Computed values

Within SevenNet-l3i5 (machine-learned potential), SnTiBa2O6 (Fm-3m) (-0.75% biaxial strain parallel to (001)) is found to have a total energy per atom referenced to zero strain of 1.408 meV atom⁻¹ and a mean in-plane normal stress in the tension-positive convention of -2.196 GPa.

Within DFT-r2SCAN, HfTi3C4 (Cmmm) is found to have a D_calc of 7.129 g cm⁻³, a mean NN distance of 2.190 angstrom, an a of 6.244 angstrom, a lattice parameter b of 8.830 angstrom, a c of 3.128 angstrom and an average distance from the Hf site to its 6 nearest neighbors of 2.246 angstrom.

C10H10O4S2 (P-1) (pressure: 4 GPa) was studied in DD-r2SCANH, where its calculated minimum vertical band gap equals 5.018 eV.

Co2Ni2SnSi (Pmc21) was studied in DFT-PBEsol, where its a equals 3.789 angstrom, its lattice parameter b equals 7.387 angstrom, its c equals 5.118 angstrom, its D_calc equals 8.857 g cm⁻³ and its mean NN distance equals 2.351 angstrom.